Simulation summary

r²SCAN ΔSCF gives an In atom (neighbours O at 2.07, 2.18, 2.18, 2.29 and 2.31 Å; H at 1.91 Å; nearest metal In at 3.16 Å; 1.91 Å from the defect) at an O vacancy holding two H (charge 0; as two H on metals; the missing O was bonded to 4 In; nearest metals In at 2.1 Å, In at 2.2 Å, In at 2.4 Å, In at 2.9 Å and In at 3.9 Å) in amorphous-phase In₂O₃ (remark: not checked against measurements; a learned potential made the glass) a core-level In 3d binding-energy shift (relative to its element's mean in the defect-free film) of -0.14 eV.

r2SCAN predicts that an O atom (bonded to 4 Zn; 2.99 Å from the defect) at an O vacancy (charge +2; the missing O was bonded to 1 In, 1 Ga and 2 Zn; nearest metals Zn at 2.6 Å, In at 2.6 Å, Ga at 2.7 Å, Zn at 2.8 Å and Ga at 3.2 Å) in amorphous In-Ga-Zn oxide (In:Ga:Zn = 1:1:4) (remark: not checked against measurements; a learned potential made the glass; without the cell's charged background, about 0.2 eV higher per unit of positive charge; with the core hole its sign may differ) has an initial-state O 1s binding-energy shift (relative to its element's mean in the defect-free film) of 0.46 eV and an initial-state O 1s binding-energy shift (relative to the same atom without the defect) of 0.51 eV.